interstitial O near the interface of Al2O3 on cation-terminated In0.5Ga0.5As(001), 0.8 Å into the In0.5Ga0.5As from interface 2, the lower cation-terminated (001) face of In0.5Ga0.5As against Al2O3, bonded to 1 As + 1 In at charge 0, bonded to 1 Ga + 2 In at charge -2 by HSE06 hybrid DFT (remark: one site in one model; one charge is only metastable; this method missed its lab check) → Et − Ev (0/-1), In0.5Ga0.5As 1.78 eV, (0/-1) charge transition level below the CBM of In0.5Ga0.5As -1.26 eV, (0/-1) charge transition level above the VBM of amorphous Al2O3 3.70 eV, thermodynamic transition level (0/-1), energy below the conduction band minimum of amorphous Al2O3 1.73 eV, Et − Ev (0/-2), In0.5Ga0.5As 0.82 eV, (0/-2) charge transition level below the CBM of In0.5Ga0.5As -0.30 eV
V_P near the interface of pseudomorphic In0.5Ga0.5As on InP(001), 8.2 Å into the InP from interface 1, at a site bonded to 4 In by HISS (remark: one site in one model; the same calculation in HSE06 missed its lab check) → Et − Ev (+1/-1), In0.5Ga0.5As 0.82 eV